DFT results

When an O vacancy with added H and F near the a-SiO2/a-InGaZnO4 interface (model 2) (1.2 Å into the amorphous InGaZnO4 from interface 1) is calculated with HSE06 (remark: one site in one model; the defect moves or rebonds away from this site; a nearby site is lower; a lower structure may be missing; not checked against measurements), the binding energy (positive if bound) relative to a free H atom and a free F atom (charge +2 before and after) is 6.87 eV, the binding energy (positive if bound) relative to a free H atom and a free F atom (Fermi level at the VBM of amorphous InGaZnO4) is 6.87 eV, the binding energy (positive if bound) relative to a free H atom and a free F atom (Fermi level at mid-gap of amorphous InGaZnO4) is 6.87 eV and the binding energy (positive if bound) relative to a free H atom and a free F atom (Fermi level at the CBM of amorphous InGaZnO4) is 6.87 eV.